First-principles data

m-HfO$_2$, vanadium incorporated on the hafnium sublattice, in the q = +1 charge state; DFT (PBEsol); separation between vanadium and its 4th closest neighboring oxygen atom: 2.02 Å; spring constant along the line from vanadium to the 4th closest oxygen atom: 0.1 eV/Å²; separation between vanadium and its 5th closest neighboring oxygen atom: 2.07 Å; spring constant along the line from vanadium to the 5th closest oxygen atom: -0.2 eV/Å²; separation between vanadium and its 6th closest neighboring oxygen atom: 2.24 Å; spring constant along the line from vanadium to the 6th closest oxygen atom: -2.3 eV/Å²
amorphous InGaZnO4 (cooled at 3 K/ps), Zn atom (with a share of the trapped electrons; neighbours O at 1.97, 2.04 and 2.16 Å; nearest metal Ga at 2.49 Å; 1.88 Å from the defect) at an O vacancy (charge 0; the missing O was bonded to 1 In, 1 Ga and 2 Zn; nearest metals Ga at 1.6 Å, Zn at 1.9 Å, Zn at 2.5 Å, In at 2.5 Å and Ga at 3.5 Å); HSE06 ΔSCF on r2SCAN geometries (remark: not checked against measurements; a learned potential made the glass); E$_B$(Zn 2p) − ⟨E$_B$(Zn 2p, defect-free film)⟩: -0.49 eV
4H-SiC (space group P6$_3$mc), interstitial hydrogen atom paired with nitrogen incorporated on the carbon sublattice, at the k site of C, total magnetic moment 0 μ_B for q = +2 and 1 μ_B for q = +1; HISS (remark: it has rearranged away from the named sites; one charge is never the lowest (negative U); the pair isn't bound at some charges; this method missed its lab check); (2+/+) defect level above the top of the valence band: 2.34 eV; (2+/+) defect level below the bottom of the conduction band: 1.34 eV
Si(111) with a full layer of H, one on each top Si atom, etch step (*Si)3SiH + NH3(g) → (*Si)2SiH(NH2) + *SiH (NH3 breaking the Si-Si back bond), lateral cell area of 1.15 nm²; r2SCAN+rVV10 (remark: this method missed its lab check on barriers); activation barrier relative to the adsorbed state: 1.78 eV; transition state energy with respect to the separated reactants: 1.67 eV; backward reaction barrier: 1.02 eV; effective activation energy E$_a$,eff (largest uphill climb from any state to a later one): 1.78 eV
clean (111) surface of aluminum, surface Al atom (bonded to 9 Al, and to Si of the adsorbate; 0.2 Å above the adsorbate-free surface's top heavy atom) beside intact adsorbed SiH2Cl2, areal coverage of 0.91 per square nanometer; r2SCAN on r2SCAN+rVV10 geometries (remark: partly dissociated, with a bond stretched by over 18%; at best metastable, as a reacted form is lower); ground-state q$_{Bader}$(Al): 0.54 e; QTAIM charge of Al in the presence of the core hole, including the hole's charge: -1.01 e
siloxane-bridged (0001) surface of α-quartz SiO$_2$, initially bare, after substitution of 2 Cl for each of 2.8 O atoms per nm², reaction O(surface) + Cl2(g) → 2 Cl(surface) + 1/2 O2(g), lateral cell area of 1.44 nm²; r2SCAN+rVV10 (remark: not checked against measurements; a rebuilt layer, which a real surface needn't reach); coverage-averaged reaction energy, 0 → this coverage: 0.77 eV
bare ruthenium(0001), diethyl disulfide adsorbed, lateral cell area: 1.01 nm²; r2SCAN+rVV10; shortest H–Ru distance between the molecule and the surface (H in the molecule, Ru in the surface): 2.16 Å; net charge of the adsorbed molecule by Bader charge analysis: 0.00 e
β-Si$_3$N$_4$ (space group P6$_3$/m), vacancy on the nitrogen sublattice paired with sulfur incorporated on the nitrogen sublattice, in the energetically most favorable arrangement on its migration route; r2SCAN meta-GGA (remark: a rival form or path lies close; not checked against measurements); lowest principal value of the elastic dipole tensor for q = +2, E$_F$ = E$_{VBM}$ (positive = expansive): 11.4 eV; elastic dipole tensor, middle principal component, q = +2, E$_F$ at VBM, positive if the defect expands the lattice: 13.3 eV; P$_{max}$(q = +2, E$_F$ = E$_{VBM}$), largest eigenvalue of the elastic dipole tensor (positive = expansion): 22.9 eV
dissociation of adsorbed BF$_2$ into adsorbed BF and F on Mo(321); rev-vdW-DF2 (remark: not checked against measurements); ΔE$_{rxn}$ (species adsorbed separately): -1.16 eV
gaseous B(NMe2)2⁻, singlet, anion of: bis(dimethylamido)boron; ωB97X-D3(BJ) (remark: the ion is at best metastable); zero-point vibrational energy: 4.533 eV
clean α-Al$_2$O$_3$(0001) surface, ordered monolayer of the thiol C12H26S (R-SH → RS* + H*, R = dodecyl, H* on a surface anion), Γ = 3.41 molecules nm⁻², 2/cell; r2SCAN+rVV10 on rev-vdW-DF2 geometries (remark: this kind of calculation missed its lab check; such changes were mostly too negative); work function change upon coating (vacuum level shift, no band bending): 1.13 eV
TiN (space group Fm-3m), W on Ti's site at the coherent twin boundary through the cations on (111); r2SCAN meta-GGA; Bader charge on W at the site closest to the fault plane: 1.58 e; nearest-neighbor distance of W on the site nearest the fault plane: 2.144 Å; Bader charge on W in the bulk-like region far from the fault: 1.76 e; shortest bond length of W in the bulk-like region away from the fault: 2.146 Å; relaxation volume at a bulk-like site far from the fault plane: 1.0 Å³